Cu(111) (clean surface), Cl atom (bonded to 3 Cu of the surface) of adsorbed atomic Cl, at a coverage of 1.14/nm²; r2SCAN+rVV10; minimum Cl–Cu bond distance to the substrate: 2.35 Å; longest Cl–Cu bond length to the surface: 2.36 Å; height above the topmost non-hydrogen atom of the adsorbate-free surface: 1.9 Å